Simulation summary

O interstitial (O_i) near the interface, m-HfO2(001) on a-SiO2, 2.1 Å into the monoclinic HfO2 from interface 1, bonded to 1 O at charge +2, bonded to 1 Hf + 2 Si at charge -2 by HSE06 (remark: one site in one model; a metastable level; includes a wider rearrangement of the stack; the defect moves or rebonds away from this site; not converged with the cell's size; this method missed its lab check; includes rebonding) => mass-weighted displacement ΔQ between charge states 0 and -1 22.0 amu^½ Å
pristine tantalum (110) substrate, surface Ta atom (bonded to H and 10 Ta; level with the adsorbate-free surface's top heavy atom; one of 2 alike) beside the adsorbed product of the step BH3 → BH2* + H*, adsorption density 0.81 nm⁻² by r2SCAN on r2SCAN+rVV10 geometries (remark: the product may have lower forms) => ground-state partial charge on Ta from Bader analysis 0.09 e, Ta Bader charge (core-hole state, incl. hole charge) -0.61 e, full span of initial-state Ta 4f7/2 XPS shifts within the set of like atoms (highest − lowest) 0.16 eV
product complex of the gas-phase ligand exchange Ti(CH3CH(CH3)O)4 + Si2H6 → TiH(CH3CH(CH3)O)3 + CH3CH(CH3)OSiH2SiH3, multiplicity = 1 by ωB97M-V//ωB97X-D3(BJ) (remark: not checked against measurements) => enthalpy at 298 K with respect to the infinitely separated reactants 18.9 kJ mol⁻¹
Mn_3/SiO2(101) (α-cristobalite, 2.4 OSiMe3 nm⁻², 2.4 OH nm⁻²), lowest-energy structure found, unreacted with the surface by PBEsol (remark: the same calculation in r2SCAN+rVV10 missed its lab check; may include a change of the surface itself; an atom lies within the surface; rests on an intact structure that is metastable against reacting with the surface; its magnetic state differs between methods) => E_b = (E_slab + n E_atom − E_cluster/slab)/n 1.22 eV
the reaction Ir(MeCp)(chd)* + O* → Ir(MeCp)* + cyclo[CH(O)CHCH2CH2CHCH]* on Ir(111) precovered with 5.0 O per nm², 1.61 nm² cell, chd: 1,3-cyclohexadiene by optB88-vdW//rev-vdW-DF2 (remark: the same calculation in rev-vdW-DF2 missed its lab check on clean surfaces' barriers; the path may rise further; only an estimate, as no saddle converged) => E_a relative to separately adsorbed reactants 0.80 eV
reaction MoF6(g) + 21/2 SiH2Cl2(g) → MoSi2(s) + 3/2 SiF4(g) + 7 SiHCl3(g) + 7 H2(g) by RPBE//rev-vdW-DF2 (remark: this method missed its lab check, putting depositions too far uphill) => electronic reaction energy ΔE_r -7.24 eV, reaction free energy ΔG(T = 200 °C, p_i = 1 bar for each gas) -8.93 eV, reaction free energy ΔG(T = 300 °C, p_i = 1 bar for each gas) -9.22 eV, reaction free energy ΔG(T = 400 °C, p_i = 1 bar for each gas) -9.54 eV
(0001) surface of cobalt with one adatom, added Co atom (originally bonded to 3 Co) carrying 2 hfac, 1.31 nm² surface cell by r2SCAN+rVV10 (remark: crowded by its periodic images) => Co Bader charge 1.03 e, total Bader charge of the ligands -3.41 e, outward displacement of the Co atom 0.19 Å, shortest Co–surface bond length 2.34 Å, number of unbroken bonds between the Co atom and the surface 4
pristine copper (111) substrate, F atom (bonded to Nb; F-Nb 1.84 Å) of intact adsorbed NbF5, adsorption density 1.14 nm⁻² by r2SCAN on r2SCAN+rVV10 geometries (remark: a charge-transfer final state, so the main line may lie higher) => F Bader charge (core-hole state, incl. hole charge) 0.03 e, adsorbate's uptake of Bader electrons in response to core ionisation (overstates the charge transfer) 0.86